First-principles data

rhombohedral Al<sub>2</sub>SbBi in R3m / HSEsol / calculated E<sub>g</sub>: 1.0 eV